1. α-cristobalite SiO2(101) with 4.9 single silanols per nm², band of the bend of OH bonded to Si (mixed with the Si-O stretch of OH bonded to Si; the higher in wavenumber of 2 such; one mode per cell) at the reacting site after the step O-H* + HfCl4 → O-HfCl3* + HCl, 1.6 nm² cell: PBEsol (remark: such values missed their lab check in r2SCAN+rVV10; the product may have lower forms) ω_harm 906 cm⁻¹